Computed values

crystal	symmetry	system	functional	remark	result
ScHf5Pd16Si7	P4/mmm	interstitial C	DFT (r2SCAN)	-	C binding energy (one added atom) 1.76 eV; excess volume of the cell with one added C atom over the pristine cell -0.3 Å³; change in total cell magnetisation on addition of one carbon atom 0.00 Bohr magnetons
BaPt4	R-3m, rhombohedral	interstitial C	DFT (r2SCAN)	-	C binding energy (one added atom) -0.87 eV; excess volume of the cell with one added C atom over the pristine cell 18.9 Å³; change in total cell magnetisation on addition of one carbon atom 0.00 Bohr magnetons
Ni5Ga2Al	Cmmm, orthorhombic	interstitial C	DFT (r2SCAN)	-	C binding energy (one added atom) -1.57 eV; excess volume of the cell with one added C atom over the pristine cell 8.7 Å³; change in total cell magnetisation on addition of one carbon atom 0.00 Bohr magnetons
ScNi4In	F-43m	interstitial C	DFT (r2SCAN)	-	C binding energy (one added atom) -1.97 eV; excess volume of the cell with one added C atom over the pristine cell 15.1 Å³; change in total cell magnetisation on addition of one carbon atom 0.00 Bohr magnetons
YWPd6	P4/mmm, tetragonal	interstitial C	DFT (r2SCAN)	-	C binding energy (one added atom) -1.10 eV; excess volume of the cell with one added C atom over the pristine cell 9.1 Å³; change in total cell magnetisation on addition of one carbon atom -3.72 Bohr magnetons
Ti6TaPd9	Fmmm, orthorhombic	interstitial C	DFT (r2SCAN)	-	C binding energy (one added atom) 2.36 eV; excess volume of the cell with one added C atom over the pristine cell 4.4 Å³; change in total cell magnetisation on addition of one carbon atom 0.00 Bohr magnetons
ScNi4Si	Cmmm, orthorhombic	interstitial C	DFT-PBEsol	-	C binding energy (one added atom) -1.60 eV; excess volume of the cell with one added C atom over the pristine cell 9.9 Å³; change in total cell magnetisation on addition of one carbon atom 0.00 Bohr magnetons
TbNi4In	F-43m, cubic	interstitial C	DFT (r2SCAN)	in a cell of 24 atoms	C binding energy (one added atom) -0.87 eV; excess volume of the cell with one added C atom over the pristine cell 13.8 Å³
Ti5TaPd8	Pmmm	interstitial C	DFT (r2SCAN)	-	C binding energy (one added atom) 2.00 eV; excess volume of the cell with one added C atom over the pristine cell 5.1 Å³; change in total cell magnetisation on addition of one carbon atom 0.00 Bohr magnetons
Sc6Pd16Si7	Fm-3m	interstitial C	DFT (r2SCAN)	-	C binding energy (one added atom) 0.90 eV; excess volume of the cell with one added C atom over the pristine cell -5.1 Å³; change in total cell magnetisation on addition of one carbon atom 0.00 Bohr magnetons
Ta6Pd16Al7	Fm-3m, cubic	interstitial C	DFT (LDA)	-	C binding energy (one added atom) 2.61 eV; excess volume of the cell with one added C atom over the pristine cell 1.0 Å³; change in total cell magnetisation on addition of one carbon atom 0.00 Bohr magnetons
TiNi4As2	P42/mnm, tetragonal	interstitial C	DFT (r2SCAN)	-	C binding energy (one added atom) -1.93 eV; excess volume of the cell with one added C atom over the pristine cell 6.7 Å³; change in total cell magnetisation on addition of one carbon atom -3.24 Bohr magnetons
TaPd	P4/nmm, tetragonal	interstitial C	DFT (r2SCAN)	-	C binding energy (one added atom) -0.56 eV; excess volume of the cell with one added C atom over the pristine cell 7.4 Å³; change in total cell magnetisation on addition of one carbon atom 0.00 Bohr magnetons
TbNi3GaB	P6/mmm, hexagonal	interstitial C	DFT (r2SCAN)	in a cell of 12 atoms	C binding energy (one added atom) -1.47 eV; excess volume of the cell with one added C atom over the pristine cell 8.7 Å³
MnP-type NiGe	-	interstitial C	DFT (r2SCAN)	-	C binding energy (one added atom) -3.35 eV; excess volume of the cell with one added C atom over the pristine cell 10.6 Å³; change in total cell magnetisation on addition of one carbon atom 0.00 Bohr magnetons
Tm3Ni6Si2	Im-3m, cubic	interstitial C	DFT (r2SCAN)	4f moments left out	C binding energy (one added atom) 0.52 eV; excess volume of the cell with one added C atom over the pristine cell 0.7 Å³; change in total cell magnetisation on addition of one carbon atom 0.00 Bohr magnetons
W26C27	P-6m2	interstitial C	DFT (r2SCAN)	-	C binding energy (one added atom) -1.21 eV; excess volume of the cell with one added C atom over the pristine cell 2.2 Å³; change in total cell magnetisation on addition of one carbon atom 0.00 Bohr magnetons
NaPd6Au	Fm-3m, cubic	interstitial C	DFT (r2SCAN)	-	C binding energy (one added atom) -0.18 eV; excess volume of the cell with one added C atom over the pristine cell 6.1 Å³; change in total cell magnetisation on addition of one carbon atom -9.52 Bohr magnetons
La7Ni16	I-42m, tetragonal	interstitial C	DFT-PBEsol	-	C binding energy (one added atom) 0.14 eV; excess volume of the cell with one added C atom over the pristine cell 13.6 Å³; change in total cell magnetisation on addition of one carbon atom 0.00 Bohr magnetons
ordered Ni2Ge0.5Si0.5	Pnma, orthorhombic	interstitial C	DFT (r2SCAN)	-	C binding energy (one added atom) -2.82 eV; excess volume of the cell with one added C atom over the pristine cell 1.4 Å³; change in total cell magnetisation on addition of one carbon atom 0.00 Bohr magnetons
Ta6Ni16Ge7	Fm-3m	interstitial C	DFT (r2SCAN)	-	C binding energy (one added atom) 2.31 eV; excess volume of the cell with one added C atom over the pristine cell 0.7 Å³; change in total cell magnetisation on addition of one carbon atom 0.00 Bohr magnetons
Pd4ZnAs	Pnma, orthorhombic	interstitial C	DFT (r2SCAN)	-	C binding energy (one added atom) -2.11 eV; excess volume of the cell with one added C atom over the pristine cell 4.4 Å³; change in total cell magnetisation on addition of one carbon atom 0.00 Bohr magnetons
Pd38Zn6As	Amm2, orthorhombic	interstitial C	DFT (r2SCAN)	-	C binding energy (one added atom) 0.03 eV; excess volume of the cell with one added C atom over the pristine cell 6.8 Å³; change in total cell magnetisation on addition of one carbon atom -1.23 Bohr magnetons
LiPd6Pb	P63/mmc, hexagonal	interstitial C	DFT (r2SCAN)	-	C binding energy (one added atom) -0.71 eV; excess volume of the cell with one added C atom over the pristine cell 9.5 Å³; change in total cell magnetisation on addition of one carbon atom 0.00 Bohr magnetons
Y10Rh3Pd27	I4/m, tetragonal	interstitial C	DFT (r2SCAN)	-	C binding energy (one added atom) 1.01 eV; excess volume of the cell with one added C atom over the pristine cell 5.6 Å³; change in total cell magnetisation on addition of one carbon atom -3.72 Bohr magnetons
La15Pt44B16	I4mm, tetragonal	interstitial C	DFT (r2SCAN)	-	C binding energy (one added atom) 1.53 eV; excess volume of the cell with one added C atom over the pristine cell 3.4 Å³; change in total cell magnetisation on addition of one carbon atom 0.00 Bohr magnetons
RhPt5	P-3m1, trigonal	interstitial C	DFT (r2SCAN)	-	C binding energy (one added atom) -0.62 eV; excess volume of the cell with one added C atom over the pristine cell 8.5 Å³; change in total cell magnetisation on addition of one carbon atom 12.25 Bohr magnetons
Er4Rh3Pt9	Pm-3m, cubic	interstitial C	DFT (r2SCAN)	4f moments left out	C binding energy (one added atom) 1.88 eV; excess volume of the cell with one added C atom over the pristine cell 4.9 Å³; change in total cell magnetisation on addition of one carbon atom -3.06 Bohr magnetons
Y6Pd16Ga7	Fm-3m	interstitial C	DFT (r2SCAN)	-	C binding energy (one added atom) 0.43 eV; excess volume of the cell with one added C atom over the pristine cell -3.8 Å³; change in total cell magnetisation on addition of one carbon atom 0.00 Bohr magnetons
Y6Pd16In7	Fm-3m, cubic	interstitial C	DFT (r2SCAN)	sensitive to the k-mesh	C binding energy (one added atom) 0.18 eV
Ni9Be2Ge4	I-42m, tetragonal	interstitial C	DFT (r2SCAN)	-	C binding energy (one added atom) -2.59 eV; excess volume of the cell with one added C atom over the pristine cell 11.0 Å³; change in total cell magnetisation on addition of one carbon atom 0.00 Bohr magnetons
Ho3Ni6Ga2	Im-3m, cubic	interstitial C	DFT (r2SCAN)	4f moments left out	C binding energy (one added atom) 0.53 eV; excess volume of the cell with one added C atom over the pristine cell -2.5 Å³; change in total cell magnetisation on addition of one carbon atom 0.00 Bohr magnetons